Al₃Y (P6₃/mmc), Y-rich by 0.2 at.%; r²SCAN + transition-state theory with r²SCAN vibrations (remark: this method missed its lab check on diffusion in compounds; a lower path may exist); Arrhenius activation energy at 300 °C of the net-transport (not tracer) diffusivity of Al (along c) 1.58 eV; log10 of the net-transport (not tracer) diffusivity of Al in cm²/s at 100 °C (along c) -24.5; log10 of the net-transport (not tracer) diffusivity of Al in cm²/s at 300 °C (along c) -17.3; log10 of the net-transport (not tracer) diffusivity of Al in cm²/s at 400 °C (along c) -15.2; prefactor of the net-transport (not tracer) diffusivity of Al (along c) 0.0003 cm²/s; activation volume of the net-transport (not tracer) diffusivity of Al (along c) 0.44 atomic volumes
WCl₅* + SiH₃* → WCl₄* + SiH₃Cl* on W(110); r²SCAN+rVV10//rev-vdW-DF2 (remark: this method puts whole depositions too far uphill); reaction energy (each species adsorbed separately) -0.10 eV
baddeleyite-type (P21/c) Hf₀.₅Zr₀.₅O₂ with 1.56% of O sites left empty and no charge compensation of the vacancies, fully relaxed, single Hf₁₆Zr₁₆O₆₃ SQS; r²SCAN+rVV10; monoclinic angle 99.1 degrees; volume per cation site 34.55 Å³
bare (111) surface of Cu₂O, ordered monolayer of the amine C6H7N (R-NH2 → RNH2*, R = phenyl), 1-molecule cell, 3.23 molecules/nm²; BEEF-vdW on rev-vdW-DF2 geometries (remark: not checked against measurements; a non-stoichiometric surface may be more stable; includes a rearrangement of the surface); reaction energy per molecule (from the uncoated surface and the gas, negative if favourable) -1.39 eV
an O vacancy near the interface of monoclinic HfO2(001) on amorphous SiO2, 2.2 Å into the amorphous SiO2 from interface 1, total charge 0, reaction: among the atoms of Si-Si + a free H atom, a step that breaks Si-Si and Si-O and forms Si-H; r²SCAN+rVV10 (remark: one path at one site in one model; the start is hardly a minimum; not checked against measurements); reaction energy (final less initial state) -1.31 eV
pristine Ir(111), N atom (bonded to 2 H, and to 2 Ir of the surface) of intact adsorbed NH2, adsorption density 0.98 nm⁻²; r²SCAN+rVV10; shortest bond length N-H 1.01 Å; longest bond length N-H 1.02 Å; bond length N-Ir (to the surface) 2.08 Å; height above the adsorbate-free surface's top heavy atom 1.7 Å
bare TiN(100) slab, reaction RuCp2 → C10H9Ru* + H* (by C-H scission, on the surface's metal atoms; RuCp2 = bis(cyclopentadienyl)ruthenium) at a full inhibitor layer of butanal (bound by butanal → C4H7O* + ½ H2; 5.6 per nm²), in-plane cell area 1.78 nm²; r²SCAN+rVV10 (remark: not checked against measurements; from a constrained structure, not a true saddle); transition-state energy (relative to the separated reactants) 5.11 eV; activation barrier (from the adsorbed state) 5.74 eV; shift of the transition-state energy by the inhibitor (inhibited less uninhibited surface, each at its best site) 4.37 eV
sinoite (disilicon dinitride oxide), oxygen monovacancy, spin-polarized, total moment 0 μB at charge state +2 and 1 μB at charge state +1; HISS (remark: one charge is never the lowest (negative U); such values missed their lab check); vertical emission energy if radiative (electron capture at charge +2) 2.79 eV; vertical photoionization energy (electron release from charge +1) 7.33 eV; vertical emission energy if radiative (hole capture at charge +1) 0.10 eV; vertical photoionization energy (hole release from charge +2) 4.64 eV
the gas-phase ion-pair formation e⁻ + AsCl2(SH) → AsCl(SH)⁺ + Cl⁻ + e⁻; r²SCAN-D4//ωB97X-D3(BJ) (remark: not checked against measurements); thermochemical threshold energy at 0 K 7.55 eV
amorphous InGaZnO4 (cooled at 3 K/ps), O atom (neighbours Ga at 1.86 Å (which has 4 O), Zn at 1.94 Å (4 O), In at 2.09 Å (5 O)), defect-free, quenched sample 1, 1 eV broadening, energy scale calibrated to ZnO's measured peak; r²SCAN with a full core hole (remark: not checked against measurements; a learned potential made the glass); peak cross-section of the O K-edge absorption (1st of 3 peaks) 0.96 Mb; peak cross-section of the O K-edge absorption (2nd of 3 peaks) 0.83 Mb; peak cross-section of the O K-edge absorption (3rd of 3 peaks) 0.46 Mb
aluminum nitride, boron–vacancy defect pair (B(Al)–V(Al)), charge -2, spin 1/2, about C1 symmetry, nucleus: N with 4 Al at 1.88 to 1.90 Å, 2.91 Å from the atom with the most spin; PBEsol on HSE06 geometries; isotropic ¹⁴N hyperfine coupling a 2.00 MHz; axial ¹⁴N hyperfine coupling b (A∥ = a + 2b) 1.50 MHz; quadrupole coupling eQVzz/h of ¹⁴N -0.05 MHz; net spin on the atom (in its Voronoi cell) 0.026 electrons
Mo (Im-3m), in tension along [110], other stresses relaxed; r²SCAN (remark: past the first instability in r2SCAN); distance between the Mo-Mo neighbours that the load stretches most (at 37.5% tensile strain) 3.413 Å
a-Al₂O₃ slab with 7.2 surface OH per nm², reaction [C2H3O2]* + Hf(NMe2)4 → NMe2* + [C2H3O2]Hf(NMe2)3* (Hf(NMe2)4 = tetrakis(dimethylamido)hafnium) at a full inhibitor layer of acetic acid (bound by AcOH + OH* → C2H3O2* + H2O; 5.4 per nm²), less one molecule per cell,, supercell area 1.11 nm², p_gas = 10 Pa; transition-state theory on r²SCAN+rVV10 (remark: not checked against measurements; in the adsorbed product the ligand only bridges to the surface; one patch of a glass that a learned potential made; the product can fall back, so it assumes a further step that takes 1 s; the reference layer relaxed to a lower form; the slab has a lower form; with estimated vibrations); log10 of the net rate per site in s⁻¹, ignoring competing reactions (150 °C) -15.3; log10 of the net rate per site in s⁻¹, ignoring competing reactions (250 °C) -13.7; log10 of the net rate per site in s⁻¹, ignoring competing reactions (350 °C) -14.0
O-precovered Ru(0001) (0.25 ML, hcp sites, 2×2), C atom (bonded to 3 H and C) of intact adsorbed Pt(MeCp)Me3, adsorption density 0.99 nm⁻²; r²SCAN ΔSCF on r²SCAN+rVV10 geometries (remark: not checked against measurements; partly dissociated, with a bond stretched by over 18%); core-level C 1s binding-energy shift (relative to C bonded to 3 H and C in gaseous Pt(MeCp)Me3, after adding the adsorbate-free surface's work function) -0.66 eV; initial-state part of the C 1s shift (relative to C bonded to 3 H and C in gaseous Pt(MeCp)Me3, after adding the adsorbate-free surface's work function) 0.82 eV; final-state (screening) part of the C 1s shift (relative to C bonded to 3 H and C in gaseous Pt(MeCp)Me3, after adding the adsorbate-free surface's work function) -1.48 eV
SiHCH₃* ⟶ SiCH₃* + H* at the Si-terminated (011) facet of PtSi (lattice constants b < a < c); r²SCAN+rVV10//rev-vdW-DF2 (remark: the same calculation in rev-vdW-DF2 missed its lab check); activation barrier from the adsorbed reactant 0.46 eV
Ga-Zn-O in the amorphous phase (Ga:Zn at. ratio 1:2), Ga atom (neighbours O at 1.83, 1.87 and 1.88 Å; H at 1.65 Å; nearest metal Zn at 2.83 Å; 1.65 Å from the defect) at an O vacancy holding one H (charge 0; as H on metal; the missing O was bonded to 1 Ga and 3 Zn; nearest metals Ga at 1.8 Å, Zn at 2.1 Å, Zn at 2.2 Å, Zn at 3.0 Å and Ga at 3.3 Å); HSE06 on r²SCAN geometries (remark: not checked against measurements; a learned potential made the glass; this method's Ga and In couplings were 30 to 70% too small in two measured radicals; the isotropic part lacks core polarization; this form is never the stable one in HSE06); isotropic ⁶⁹Ga hyperfine coupling 82.6 MHz; principal ⁶⁹Ga hyperfine value (smallest in size) 78.1 MHz; principal ⁶⁹Ga hyperfine value (middle in size) 78.3 MHz; principal ⁶⁹Ga hyperfine value (largest in size) 91.6 MHz
(110) face of CsCl-type IrAl with an isolated Si adatom in each surface cell, A = 101 Å² per surface cell; PBEsol + Boltzmann transport (remark: the same calculation in r2SCAN missed its lab check on pure metals; a wider cell would probably scatter more); diffuseness 1 - p of electron scattering (share of drift momentum lost, 0 if specular) 0.309; added resistivity times thickness per surface of a thick film (averaged over current directions) 12.60 μΩ cm nm; added resistivity times thickness per surface of a thick film (current along [001]) 7.21 μΩ cm nm; added resistivity times thickness per surface of a thick film (current along [1-10]) 17.82 μΩ cm nm; diffuse-scattering cross-section per defect 7.7 Å²; rise in resistivity times thickness over the clean surface's, scaled to one defect per nm² 3.13 μΩ cm nm
a-HfO₂ slab with 6.7 surface OH per nm², reaction O-[C3H9Si]* + HfCpCl3 → O-Hf(C5H5)Cl2* + [C3H9Si]Cl (HfCpCl3 = trichloro(cyclopentadienyl)hafnium) at a full inhibitor layer of (dimethylamino)trimethylsilane (bound by SiMe3(NMe2) + H* → SiC3H9* + C2H7N; 2.5 per nm²), supercell area 1.19 nm², p_gas = 10 Pa; transition-state theory on rev-vdW-DF2//r²SCAN+rVV10 (remark: not checked against measurements; from a constrained structure, not a true saddle; one patch of a glass that a learned potential made; the products lie above the transition state; with estimated vibrations); log10 of the net rate per site in s⁻¹, ignoring competing reactions (150 °C) -5.0; log10 of the net rate per site in s⁻¹, ignoring competing reactions (250 °C) -4.5; log10 of the net rate per site in s⁻¹, ignoring competing reactions (350 °C) -4.0
atomistic model 3 of SiO₂ on the (001) surface of silicon, added P atom (bonded to 3 Si at 2.24 to 2.30 Å; 0.8 Å into the Si from the interface) at a Si dangling bond (backed by three Si, a centre of the Pb family) with P in place of the Si (charge 0; 0.8 Å into the Si from the interface) in a stack; r²SCAN ΔSCF on HSE06 geometries (remark: atoms' shifts narrowly missed their lab check; one small model of the interface); core-level P 2p3/2 binding energy (from the valence band maximum of Si, calibrated to one measured line) 128.52 eV
substitutional Mo at a site 4.0 Å below the Rh(110) surface; rev-vdW-DF2 (remark: this method missed its lab check on pure metals); substitution energy (Mo taken from solid Mo, Rh returned to solid Rh) -1.10 eV; segregation energy (from the like site 5.2 Å deep, negative if this site is favored) -0.09 eV
electron-impact cracking of SiF₃(OH) gas to SiF₃⁺ + OH + 2e⁻; r²SCAN-D4//ωB97X-D3(BJ) (remark: not checked against measurements); thermochemical threshold energy at 0 K 14.94 eV
gas-phase reaction MoOCl₄ + CH₃OH → MoO(CH₃O)Cl₃ + HCl; CCSD(T)//ωB97X-D3(BJ) (remark: the same calculation in ωB97M-V missed its lab check on transition metals' reaction enthalpies); reaction enthalpy at 298 K -42.6 kJ/mol
the gas-phase dissociative ionization e⁻ + ZrCl4(NH3) → ZrCl4⁺ + NH3 + 2 e⁻; B2GP-PLYP-D3(BJ)//ωB97X-D3(BJ) (remark: not checked against measurements); thermochemical threshold energy at 0 K 12.26 eV
gas-phase EI fragmentation pathway CrO₂F + e⁻ → CrOF + O⁺ + 2e⁻; PBE0-D3(BJ)//ωB97X-D3(BJ) (remark: not checked against measurements; the double hybrid and the other functionals disagree); thermochemical threshold energy at 0 K 18.08 eV
a-SiO₂ slab with 4.1 surface OH per nm², reaction [C4H9O3P]H* + Mo(NtBu)2(NMe2)2 → [C4H9O3P]Mo(NtBu)2(NMe2)* + HNMe2 (Mo(NtBu)2(NMe2)2 = bis(tert-butylimido)bis(dimethylamido)molybdenum) at a full inhibitor layer of butylphosphonic acid (bound by BuPO3H2 + OH* → PC4H10O3* + H2O; 3.4 per nm²), less one molecule per cell,, supercell area 1.45 nm², p_gas = 10 Pa; transition-state theory on rev-vdW-DF2//r²SCAN+rVV10 (remark: not checked against measurements; a chelated product may be lower; one patch of a glass that a learned potential made; the slab has a lower form; with estimated vibrations); Arrhenius activation energy of desorption of the gaseous product (250 °C) 1.12 eV; log10 of the rate constant of desorption of the gaseous product in s⁻¹ (250 °C) 8.7
gas-phase reaction HfI4 + SiF(OH)(OSiH3)2 → Hf(OSiF(OSiH3)2)I3 + HI, second reactant: a molecular model of a silanol beside a fluoride; surface modeled: silica; r²SCAN-D4//ωB97X-D3(BJ) (remark: not checked against measurements); reaction enthalpy at 298 K -27.6 kJ/mol
the gas-phase reaction MoHF5 → MoF5 + H; a collision-limit estimate on ωB97M(2)//PBE0-D3(BJ) (remark: not checked against measurements); log10 of an upper bound on the high-pressure rate constant in s⁻¹ (200 °C) 4.2; log10 of an upper bound on the high-pressure rate constant in s⁻¹ (300 °C) 6.4; log10 of an upper bound on the high-pressure rate constant in s⁻¹ (400 °C) 8.0
MoOCl₃* → MoCl₃* + O* on the Si-terminated Mo₃Si(110) surface; harmonic transition-state theory on rev-vdW-DF2 (remark: this method missed its lab check on barriers; the barrier may be too low, as DFT didn't follow the whole path); log10 of the forward rate constant in s⁻¹ (200 °C) 5.8; log10 of the forward rate constant in s⁻¹ (300 °C) 7.2; log10 of the forward rate constant in s⁻¹ (400 °C) 8.1; log10 of the backward rate constant in s⁻¹ (300 °C, per site at unit coverages) 5.3; log10 of the reaction probability per collision from the gas (300 °C) 0.0
gas-phase reaction W(CO)5(CNMe) → W(CO)5 + CNMe, CNMe: methyl isocyanide; a collision-limit estimate on ωB97M(2)//PBE0-D3(BJ) (remark: not checked against measurements); log10 of an upper bound on the high-pressure rate constant in s⁻¹ (200 °C) -5.7; log10 of an upper bound on the high-pressure rate constant in s⁻¹ (300 °C) -1.5; log10 of an upper bound on the high-pressure rate constant in s⁻¹ (400 °C) 1.5
amorphous multicomponent oxide with In, Ga and Zn cations in a mole ratio of 3:1:1, Zn atom (bonded to 4 O at 1.95 to 2.13 Å), defect-free, melt-quenched sample 1; HSE06 on r²SCAN geometries (remark: such values missed their lab check; a learned potential made the glass); quadrupole coupling C_Q of ⁶⁷Zn 25.1 MHz
an isolated pair of neutral F and Br atoms, lowest electronic state found, relative to the separate atoms; scalar-relativistic LDA (remark: not checked against measurements); interaction energy (0.15 Å apart) 10453.4 eV; interaction energy (0.2 Å apart) 6050.1 eV; interaction energy (0.25 Å apart) 3876.4 eV; interaction energy (0.3 Å apart) 2552.8 eV; interaction energy (0.35 Å apart) 1732.6 eV; interaction energy (0.4 Å apart) 1212.1 eV
bare Si(100), with buckled dimers (p(2×2)), intact adsorbed SiMe3Cl, coverage 0.85 per nm²; r²SCAN on r²SCAN+rVV10 geometries (remark: at best metastable, as a reacted form is lower); shift of the vacuum level by the adsorbate (relative to the adsorbate-free surface) -1.32 eV